Within HSE06, interstitial O near the interface of SiO2 on the polar faces of 4H-SiC (7.2 Å into the 4H-SiC from interface 1, the Si face, (0001), of 4H-SiC against SiO2, bonded to 1 C + 2 Si at charge +2, bonded to 4 Si at charge -2) (remark: one site in one model; this method missed its lab check) is found to have an isotropic C-13 hyperfine coupling of the atom with the most spin (charge state -1) of 117.7 MHz.